rhombohedral VSbS$_3$ [R-3] by r²SCAN+rVV10 -> formation energy -0.68 eV/atom
trigonal Cr$_{18}$Si$_5$O$_{33}$(CH$_3$)$_5$(BO$_3$) [P3] by r²SCAN+U+rVV10 -> formation energy -1.90 eV/atom
monoclinic ThLa$_3$O$_6$I [C2/m] by r2SCAN -> formation energy -3.63 eV/atom
W2ReRh3 [P21/m] by r2SCAN -> formation energy -0.19 eV/atom
Ca3(PO4)2 [R-3m] by r2SCAN -> formation energy -3.12 eV/atom; vs experiment: Ca3(PO4)2 (low-temperature (SOL-A), R3c): formation enthalpy = -984 kcal/mol (298 K)
orthorhombic AlCdCsTe$_3$ [C222$_1$] by r²SCAN+rVV10 -> formation energy -0.77 eV/atom
SnSi20As24 [C2/m] by r²SCAN+rVV10 -> formation energy -0.07 eV/atom
monoclinic GaHgS$_2$Cl [P2$_1$] by r²SCAN+rVV10 -> formation energy -0.74 eV/atom